Calculated properties

formula; space group; case; theory; remark; result
cubic Y2O3; Ia-3; Ca on Y's site next to Hf on Y's site, charge 0, on the Y site with 6 O at 2.25 to 2.33 Å and the Y site with 6 O at 2.28 Å, atom: Ca with 6 O at 2.35 to 2.46 Å, part of the defect; r2SCAN meta-GGA; -; ground-state Bader charge of Ca 1.57 e
InAlP₂ (space group P-4m2) with 12.5% of the Al atoms replaced by Sn (1.4×10²¹ cm⁻³); -; ordered alloy, periodic dopants in charge state q = 0, undoped lattice parameters from r2SCAN, w/o SOC; HSE06 on r2SCAN geometries; not checked against measurements; computed energy gap of the pure host crystal 2.266 eV
α-Al₂O₃; No. 167; point defect Os(Al), charge +3, spin 1, about C1 symmetry, nucleus: Al with 6 O at 1.79 to 2.10 Å, 2.92 Å from the atom with the most spin; HSE06 hybrid DFT; the isotropic part lacks core polarization; "isotropic hyperfine parameter a for ²⁷Al 7.99 MHz; ²⁷Al dipolar hyperfine coupling b (A_∥ = a_iso + 2b) 1.19 MHz"
bixbyite In2O3; Ia-3; interstitial Ni, charge +2, 2 unpaired electrons, no free-carrier scattering, 1e20 defects/cm³; HSE06 (partly with r2SCAN force constants) + T-matrix and Boltzmann transport; "the same calculation in r2SCAN missed its lab check on dopants that give free carriers; the defect's scattering is probably a little low; leaves out scattering by the defect's spin or reorientation"; "κ_ph at 300 K for a 20 nm phonon-boundary scattering length 3.29 W/m-K; κ_ph at 300 K for a 100 nm phonon-boundary scattering length 5.23 W/m-K; κ_ph at 300 K for a 1000 nm phonon-boundary scattering length 8.66 W/m-K"
reaction CoCp2* → Co(cyclo[CCHCHCHCH])(Cp)* + H* on Co/Si-terminated CoSi(100) precovered with 5.1 CH3 per nm²; -; lateral cell area: 1.56 nm²; harmonic transition-state theory on rev-vdW-DF2; "this method missed its lab check on clean surfaces' barriers; may be too fast, as any rise to the separated fragments isn't counted"; "log10 k_f(200 °C) in s⁻¹ 12.4; log10 k_f(300 °C) in s⁻¹ 12.5; log10 k_f(400 °C) in s⁻¹ 12.6"
aqueous conversion of [Ce(H2PO4)3(H2O)6] (tricapped trigonal prismatic, doublet, ligand bound by 3 phosphoryl O, protonated at phosphoryl O ×6) to [Ce(H2PO4)3(H2O)4] (pentagonal bipyramidal, doublet, ligand bound by 3 phosphoryl O, protonated at phosphoryl O ×6); -; "balanced by liquid water; ligand, in any protonation state: phosphate"; ωB97M-V/SMD//B3LYP-D4 with no outer waters; not checked against measurements; change in standard Gibbs free energy at 25 °C 13.9 kJ mol⁻¹
amorphous indium zinc oxide with an atomic In:Zn ratio of 5:1; -; O atom (bonded to 4 In at 2.08 to 2.30 Å), quenched sample no. 4, free of defects; LAK on r2SCAN geometries; "such values missed their lab check; a learned potential made the glass"; oxygen-17 quadrupolar coupling C_Q -2.40 MHz
Dy2O3; Ia-3; Pd on Dy's site, on the 8a site with 6 O neighbours at a mean 2.28 Å; r2SCAN with HSE06 band edges; a further charge may be stable; "highest stable charge q 1 e; lowest stable net charge -3 e"
bare Mo(110); -; "band of the Pt-C stretch of CH3 bonded to two Mo and Pt (mixed with the Pt-C stretch of CH3 bonded to Pt; one mode per cell) at the reacting site after the step Pt(MeCp)Me3 → Pt(MeCp)Me2* + Me*, 1.1 nm² cell"; DFT (PBEsol); "not checked against measurements; other bonds also changed, which the equation doesn't show; the product may have lower forms"; IR intensity per cell with the field normal to the surface 0.4 km/mol
amorphous indium zinc oxide with an atomic In:Zn ratio of 1:1; -; "In atom (bonded to 5 O; 3.93 Å from the defect) at interstitial H (charge -1; as H on metal; nearest metals Zn at 1.7 Å, In at 1.9 Å, Zn at 2.9 Å, Zn at 3.3 Å and Zn at 3.4 Å)"; HSE06 on r2SCAN geometries; "such values missed their lab check, which had only other elements; a learned potential made the glass; usually not the lowest form at this charge; includes a lasting rearrangement of the glass"; indium-115 quadrupolar coupling C_Q -177 MHz
bond scission of adsorbed CHCCCHCHO that gives CHCCCHCO* and H* on iridium (100); -; -; rev-vdW-DF2; not checked against measurements; reaction energy relative to isolated adsorbed species, without coadsorbate interactions -0.30 eV
a Ge vacancy near the interface of pseudomorphic Si0.5Ge0.5 on Si(001); -; 3.5 Å into the Si0.5Ge0.5 from interface 1; HISS; "one site in one model; the same calculation in HSE06 missed its lab check"; thermodynamic charge-state transition energy (-1/-2) from the valence band top of Si₀.₅Ge₀.₅ 0.67 eV
SiH₂Cl₂/NiSi₂(111) (Si termination, PF₃ precoverage 1.7 nm⁻²); -; lateral cell area: 1.15 nm²; rev-vdW-DF2; an adsorbed state may be short-lived; "Cl–Si bond distance in the adsorbate 2.06 Å; Si–H bond distance in the adsorbate 1.48 Å"
the reaction AlCl2* → AlCl* + Cl* on Al/Cu-terminated θ-CuAl2(101); -; -; optB88-vdW//rev-vdW-DF2; the same calculation in rev-vdW-DF2 missed its lab check; activation energy from the adsorbed reactant 0.36 eV
RuCl₂(CO)₃* dissociation to RuCl(CO)₃* + Cl* on NH/Ru(0001) with 7.9 NH species/nm²; -; lateral cell area: 1.02 nm²; rev-vdW-DF2; "this method missed its lab check on clean surfaces' barriers; the layer rearranges into a higher form than its reference, and a lower one may exist; the barrier may be too high, as the path starts above the reactants' lowest state"; activation energy from the adsorbed reactant 0.71 eV
the reaction Rh(acac)(cod)* → Rh(acac)* + cod* on Rh(111) precovered with 5.1 H per nm²; -; 1.57 nm² cell, acac: acetylacetonate, cod: 1,5-cyclooctadiene; r2SCAN+rVV10//rev-vdW-DF2; "the same calculation in rev-vdW-DF2 missed its lab check on clean surfaces' barriers; only an estimate, as no saddle converged; the slab's lower magnetic state isn't used"; activation energy from the adsorbed reactant 2.22 eV
Ta-for-Zr substitution in amorphous Ni₅₀Zr₅₀; -; average over sites; r2SCAN meta-GGA; "this method missed its lab check; a learned potential made the glass; only 1 site gave a value; sites were chosen for an easy hop of the host's atom"; relative activation energy for vacancy hopping vs Zr (barrier difference less binding) 0.58 eV
(0001) surface of AlN with three fluorine atoms for every four outermost aluminum atoms; -; "surface Al atom (bonded to F and 3 N; 1.7 Å below the adsorbate-free surface's top heavy atom) beside intact adsorbed InMe3, coverage 1.00 × 10¹⁴ cm⁻²"; r2SCAN ΔSCF on r2SCAN+rVV10 geometries; "its lab check passed, but had no case like this; the slab has an unscreened polarization field; partly dissociated, with a bond stretched by over 18%; the slab's own field lowers the top's lines by roughly 0.55 eV against the substrate's; its calibration, in a metal, may not carry over; at best metastable, as a reacted form is lower; a bond of the surface opens"; Al 2p3/2 binding energy (referenced to the vacuum level of the adsorbate-free surface, calibrated to one measured line) 79.56 eV
AlCl₃ adsorbed on Al-terminated Al₃Ta(110) precovered with 8.6 F per nm²; -; lateral cell area: 1.4 nm²; RPBE//rev-vdW-DF2; "the same calculation in rev-vdW-DF2 missed its lab check on clean surfaces; the surface itself rearranges; it binds differently on the clean surface"; ΔE_ads relative to the clean surface (positive = weaker adsorption) 1.01 eV
one Cl guest atom on suspended monolayer graphene with a V_2 vacancy in which the 4 rim carbons are replaced by O; -; activated complex for permeation; r2SCAN+rVV10; "bonds of the sheet break open; the spin state depends on the k-mesh"; total magnetization 0.00 Bohr magnetons
cubic Sc₂O₃; -; Va(Sc)-mediated Mg(Sc) diffusion, path: the lowest for long-range travel, charge -4; r2SCAN meta-GGA; "the pair may not be bound; a rival form or path lies close; not checked against measurements"; "diffusion barrier at -1.5% volume change under isotropic (hydrostatic) strain 2.460 eV; diffusion barrier at +1.5% volume change under isotropic (hydrostatic) strain 2.351 eV; migration energy at -2% biaxial strain in the (001) plane for the most favorable orientation 2.232 eV; migration energy at +2% biaxial strain in the (001) plane for the most favorable orientation 2.092 eV; minimum hopping barrier among orientations at ε = -1% under uniaxial stress σ ∥ [110] 2.392 eV; minimum hopping barrier among orientations at ε = +1% under uniaxial stress σ ∥ [110] 2.344 eV"
zinc-blende AlAs; F-43m; Zn migration by the interstitial mechanism, path: the lowest for long-range travel, charge 0; r2SCAN meta-GGA; "a rival form or path lies close; not checked against measurements"; "lowest eigenvalue of the saddle-point elastic dipole tensor relative to the orientation-averaged ground state (positive for lattice expansion) -6.6 eV; intermediate principal value of the saddle-point elastic dipole tensor relative to the orientation-averaged ground state (positive = expansive) 5.4 eV; largest principal value of the saddle-point elastic dipole tensor relative to the orientationally averaged ground-state dipole tensor (positive for lattice expansion) 5.4 eV"
short-circuited Mo(110)/wurtzite Al₀.₆₇Sc₀.₃₃N(0001)/Mo(110) capacitor; -; 8 cation planes thick, ordered alloy with zigzag chains of the rarer cation, bcc Mo strained to fit the film, abrupt single-domain model, polarized from bottom to top, with one N vacancy in the layer of cation plane 6 from the bottom, one per 83 Å², neutral cell, planes counted from the interface that the polarization points away from; r2SCAN+rVV10; not checked against measurements; "layer-projected DOS at the Fermi energy, cation layer 1 0.043 per eV per cation; layer-projected DOS at the Fermi energy, cation layer 2 0.0053 per eV per cation; layer-projected DOS at the Fermi energy, cation layer 3 0.00074 per eV per cation; layer-projected DOS at the Fermi energy, cation layer 4 0.00015 per eV per cation; layer-projected DOS at the Fermi energy, cation layer 5 0.00029 per eV per cation; layer-projected DOS at the Fermi energy, cation layer 6 0.0016 per eV per cation"
an O vacancy in amorphous In-Ga-Zn oxide (In:Ga:Zn = 1:4:1); -; 174-atom sample no. 5; HISS + transition-state theory with r2SCAN prefactors; "a learned potential made the glass; not checked against measurements"; log10 of the frequency factor D_0 for diffusion in cm²/s, charge +2, 100–400 °C -0.1
GaMe3 adsorbed on InP(100)-(2×2), ending in P dimers with one H each; -; coverage 0.72 per nm², intact; r2SCAN+rVV10 in VASP; "not checked against measurements; at best metastable, as a reacted form is lower in r2SCAN+rVV10"; adsorbate binding energy E_b (more negative = stronger binding) -0.96 eV
indium interstitial in amorphous La₂Si₂O₇; -; for q = 0, averaged over cells with only the lowest-energy site of each counted; DD-PBE0 on r2SCAN geometries; "not checked against measurements; a learned potential made the glass"; E_sol (ref. free In atom) 0.12 eV
beta-SiC; -; point defect Ru(Si), 3C polytype, charge +1, spin 1/2, about D2d symmetry, nucleus: C with 3 Si at 1.90 to 1.92 Å and 1 Ru at 1.96 Å, 1.96 Å from the atom with the most spin, mean of 4 alike; HSE06 hybrid DFT; -; "¹³C hyperfine A-tensor eigenvalue closest to zero -3.00 MHz; middle principal component of the carbon-13 HFC tensor (ordered by magnitude) -14.2 MHz; largest-magnitude principal value of the ¹³C hyperfine tensor -15.2 MHz; core-polarization contribution to the ¹³C isotropic hyperfine coupling constant -1.37 MHz"
reaction Zr(CH3CH(CH2)CH3)F3* + H* → ZrF3* + CH3CH(CH3)CH3* on Al-terminated D023-ZrAl3(110); -; -; RPBE//rev-vdW-DF2; -; barrier height from the separately adsorbed reactants 1.10 eV
β-Si₃N₄(0001) slab capped with 6.0 NH₂/nm² and 6.0 NH/nm²; -; "etch step (*N)SiF3 + CHF3(g) → *N(CHF2) + SiF4(g) (CHF3 breaking the last Si-N back bond; once the site has reacted with 2 HF), 1.50 nm² slab model"; transition-state theory on RPBE//r2SCAN+rVV10; r2SCAN+rVV10 missed its lab check on barriers; "log₁₀ of the barrier-crossing rate (s⁻¹ per free site) from the gas phase at 25 °C and 1 Torr -62.9; log₁₀ of the barrier-crossing rate (s⁻¹ per free site) from the gas phase at 250 °C and 1 Torr -35.6; log₁₀ of the barrier-crossing rate (s⁻¹ per free site) from the gas phase at 600 °C and 1 Torr -20.9"
wurtzite GaN; P63mc; Cd on Ga's site next to Fe on Ga's site, charge -1, spin 5/2, about Cs symmetry, nucleus: Ga with 4 N at 1.90 to 1.96 Å, 3.2 Å from the atom with the most spin, mean of 2 alike; PBEsol on HSE06 geometries; -; "⁶⁹Ga quadrupolar coupling constant C_Q -9.51 MHz; net unpaired spin inside the atomic Voronoi polyhedron 0.020 electrons"
zircon-type HfSiO₄; -; Y(Hf)–Hᵢ center, charge -1, spin 1/2, about C1 symmetry, nucleus: O with 1 Si at 1.64 Å and 2 Hf at 2.12 to 2.28 Å, 2.02 Å from the atom with the most spin; r2SCAN on HSE06 geometries; "this charge is never the stable one; in a test radical the isotropic part was over 25% off the all-electron value"; "isotropic part of the ¹⁷O hyperfine tensor -40.8 MHz; axial component of the ¹⁷O hyperfine tensor, (A∥ − A_iso)/2 -13.9 MHz"
a free-standing (0001) film of 7 cation layers cut from wurtzite (P63mc) GaN; -; 2×2 cell, with 3 × (OH⁻ added on the positive face and H⁺ added on the negative face), doped with 1 Sc for Ga per 35 Å² cell, dopants in the middle layers; PBEsol on r2SCAN+rVV10 geometries; "not checked against measurements; sensitive to the arrangement of H; its sign can depend on which middle layer the dopants took"; change in vacuum-level offset upon doping (positive-polarization face minus negative-polarization face) -0.02 eV